DFT results

| Compound | Case | Theory | Remark | Result |
|---|---|---|---|---|
| cubic BAs | P_As, neutral, 1e20 defects/cm³ | HSE06 (partly with r²SCAN force constants) + T-matrix and Boltzmann transport | the same calculation in r2SCAN missed its lab check | average phonon-defect scattering rate at 1.5 THz 0.072 ns⁻¹; average phonon-defect scattering rate at 2 THz 0.23 ns⁻¹; average phonon-defect scattering rate at 3 THz 1.2 ns⁻¹; average phonon-defect scattering rate at 4 THz 4.7 ns⁻¹; average phonon-defect scattering rate at 6 THz 33 ns⁻¹; average phonon-defect scattering rate at 8 THz 54 ns⁻¹ |
| 4H-SiC | V_Si–P_Si pair, 4H polytype, charge 0, spin 3/2, on the hexagonal site of Si and the quasi-cubic site of Si, about Cs symmetry, nucleus: C with 3 Si at 1.84 Å, 3.38 Å from the atom with the most spin, mean of 2 alike | r²SCAN on HSE06 geometries | - | net unpaired spin inside the atomic Voronoi polyhedron 0.650 electrons |
| wz-ZnO | (0001) film at +1% biaxial strain, single domain | LDA | not checked against measurements | piezoelectric tensor element e33 1.44 C/m2; piezoelectric tensor element e31 -0.60 C/m2; piezoelectric tensor element e15 -0.50 C/m2; thin-film piezoelectric stress constant e31,f (clamped) -1.39 C/m2 |
| hydrogenated amorphous silicon carbonitride (a-SiCN:H, 39 at.% H, Si₃₆N₂₂C₂₈H₅₄ cell) | reaction Si-H + H2 → Si-H + H2 of one molecule with one Si-H bond, at one 1.48 Å bond picked as typical, with the attacked Si bonded to 1 H, 1 N and 2 C, and the leaving H to 1 Si | r²SCAN+rVV10 | the glass is a bond-switching model | ZPE correction to the energy of the reactant complex (relative to the isolated molecule and pristine glass) 0.05 eV |
| Si(001)-(2×1):H at an in-plane strain of −1.5% | reaction Si2H6(g) + H* → SiH3* + SiH4(g) (exchange with a surface group; the molecule's Si atom gives one of its own H atoms to the leaving group, and takes the surface's) at a surface Si atom, 2.29 nm² cell | transition-state theory on HSE06-D3(BJ)//r²SCAN+rVV10 | not checked against measurements | log10 of the gas-surface reaction rate in s⁻¹ per free site at a reactant gas pressure of 1 Torr and 400 °C -8.1; log10 of the gas-surface reaction rate in s⁻¹ per free site at a reactant gas pressure of 1 Torr and 600 °C -5.6; log10 of the gas-surface reaction rate in s⁻¹ per free site at a reactant gas pressure of 1 Torr and 800 °C -4.0; log10 of the gas-surface reaction rate in s⁻¹ per free site at a reactant gas pressure of 1 Torr and 1000 °C -2.9; log10[k(400 °C)/s⁻¹], starting from the adsorbed state -1.0; log10[k(600 °C)/s⁻¹], starting from the adsorbed state 2.2 |
| the reaction SiH* → H* + Si* on Rh(111) precovered with 7.9 CO per nm² | 1.01 nm² cell | optB88-vdW//rev-vdW-DF2 | the same calculation in rev-vdW-DF2 missed its lab check on clean surfaces' barriers; the barrier may be too high, as the path starts above the reactants' lowest state; the clean surface's value is doubtful | TS energy shift, covered minus clean surface, gas-referenced 0.38 eV |
| H_O in a-GaZnO (Ga:Zn = 1:2) | - | DD-PBE0 | a learned potential made the glass; not checked against measurements; leaves out levels buried in the valence band; some of its traps are shallow in r2SCAN, and may ionise in a larger cell | σ(occupied KS defect level) over sites, q = -1 0.43 eV |
| non-crystalline InGaZnO₄ formed by cooling at 270 kelvin per picosecond | O atom (bonded to 2 In and 2 Zn; 3.24 Å from the defect) at interstitial H (charge +1; as a hydroxyl; nearest metals Zn at 2.3 Å, In at 2.5 Å, Zn at 2.8 Å, In at 2.9 Å and Zn at 3.1 Å) | r2SCAN | such values missed their lab check; a learned potential made the glass; the sign means little, as η is near 1 | ¹⁷O quadrupole coupling constant (C_Q) 1.75 MHz; EFG asymmetry parameter η 0.93 |